First-principles data

According to HSE06 on r²SCAN+rVV10 geometries, an isolated slab with 7 metal-atom layers built from bulk ferroelectric Pca21 HfO2 in the (101) orientation (polar axis c, bare) (remark: not checked against measurements; it may have no barrier to the lower form; only metastable) has a vacuum level at the polarization's positive face minus that at its negative face of -2.43 eV.
At the LDA on r²SCAN+rVV10 geometries level, an isolated slab with 8 metal-atom layers built from bulk ferroelectric Pca21 Hf0.5Zr0.5O2 in the (101) orientation (polar axis c, Hf and Zr in alternate planes, with 2 × (F⁻ added on the positive face and O replaced by F on the negative face) per 37 Å² cell) (remark: not checked against measurements; it may have no barrier to the lower form; only metastable) shows a vacuum level at the polarization's positive face minus that at its negative face of -1.07 eV.
According to LDA on r²SCAN+rVV10 geometries, an isolated slab with 8 metal-atom layers built from bulk ferroelectric Pca21 ZrO2 in the (101) orientation (polar axis c, in-plane lattice relaxed, with areas as cut, with 1 × (OH⁻ added on the positive face and H⁺ added on the negative face) per 37 Å² cell) (remark: not checked against measurements; sensitive to the arrangement of H) has a vacuum level at the polarization's positive face minus that at its negative face of -0.12 eV.